Computed values

[ωB97X-D3(BJ)] the gas-phase abstraction Ru(CH3)Cp(CO)2 + NH2 → Ru(CH2)Cp(CO)2 + NH3: Hirshfeld charge on the Ru in the first product = 0.33 e, N-H distance (new bond in the second product) = 1.01 Å, N-H Mayer bond order (new bond in the second product) = 1.00, Hirshfeld charge on the N in the second product = -0.33 e